DFT results

With HSE, we obtain for Ni on Zr's site in monoclinic ZrO2 (P21/c) (charge -2, spin 1, about C1 symmetry, nucleus: Zr with 7 O at 1.97 to 2.33 Å, 3.8 Å from the atom with the most spin) (remark: not checked against measurements) a ⁹¹Zr nuclear quadrupole coupling constant (NQCC) of -22.2 MHz and a η of 0.62.
With r²SCAN on HSE06 geometries, we obtain for Pt_Hf in ZrHfO4 (Pc) (polar orthorhombic phase, Hf and Zr in alternate (001) planes, charge -3, spin 1/2, about C1 symmetry, nucleus: Zr with 7 O at 2.07 to 2.32 Å, 3.9 Å from the atom with the most spin) (remark: not checked against measurements; this charge is never the stable one; the sign means little, as η is near 1) a ⁹¹Zr nuclear quadrupole coupling constant (NQCC) of 23.4 MHz.